Simulation summary

Calculations on an In atom (bonded to 6 O; 3.58 Å from the defect) at an O vacancy holding one H (charge -1; as H on metal; the missing O was bonded to 1 In, 2 Ga and 1 Zn; nearest metals Ga at 1.8 Å, In at 1.9 Å, Ga at 2.3 Å, Zn at 2.3 Å and Ga at 3.5 Å) in amorphous In-Ga-Zn-O (In:Ga:Zn = 3:2:1) with r²SCAN (remark: not checked against measurements; a learned potential made the glass; metals trap two of the electrons, and in HSE06 such forms are almost never as stable as charge +1; without the cell's charged background, about 0.2 eV higher per unit of positive charge; with the core hole its sign may differ) yield an initial-state chemical shift of the In 1s binding energy from its mean in the defect-free film of 0.22 eV and an initial-state ΔBE(In 1s) vs. the same atom without the defect of 0.04 eV. With r²SCAN, we obtain for an In atom (bonded to 5 O; 3.48 Å from the defect) at an O vacancy holding two H (charge 0; as two H on metals; the missing O was bonded to 2 In and 1 Ga; nearest metals In at 1.8 Å, Ga at 2.0 Å, In at 2.9 Å, Zn at 3.1 Å and In at 3.3 Å) in amorphous In-Ga-Zn-O (In:Ga:Zn = 3:1:1) (remark: not checked against measurements; a learned potential made the glass; includes a lasting rearrangement of the glass; with the core hole its sign may differ) an initial-state chemical shift of the In 1s binding energy from its mean in the defect-free film of -0.01 eV and an initial-state ΔBE(In 1s) vs. the same atom without the defect of -0.15 eV. Calculations on an In atom (bonded to 6 O; 3.20 Å from the defect) at interstitial H (charge +1; as a hydroxyl; nearest metals In at 2.6 Å, In at 2.6 Å, In at 2.6 Å, In at 2.7 Å and In at 2.8 Å) in glassy In2O3 with r²SCAN (remark: not checked against measurements; a learned potential made the glass; without the cell's charged background, about 0.2 eV higher per unit of positive charge; with the core hole its sign may differ) yield an initial-state chemical shift of the In 1s binding energy from its mean in the defect-free film of 0.42 eV and an initial-state ΔBE(In 1s) vs. the same atom without the defect of 0.10 eV. With r²SCAN, we obtain for an In atom (neighbours O at 2.08, 2.23, 2.24, 2.28 and 2.38 Å; H at 1.76 Å; nearest metal In at 3.06 Å; 1.76 Å from the defect) at interstitial H (charge -1; as H on metal; nearest metals In at 1.8 Å, In at 1.9 Å, In at 2.1 Å, Zn at 3.1 Å and In at 3.4 Å) in amorphous oxide of In and Zn in the atomic ratio 5:1 (remark: not checked against measurements; a learned potential made the glass; the structure isn't a minimum in HSE06; usually not the lowest form at this charge; without the cell's charged background, about 0.2 eV higher per unit of positive charge; with the core hole its sign may differ) an initial-state chemical shift of the In 1s binding energy from its mean in the defect-free film of 0.41 eV and an initial-state ΔBE(In 1s) vs. the same atom without the defect of -0.16 eV.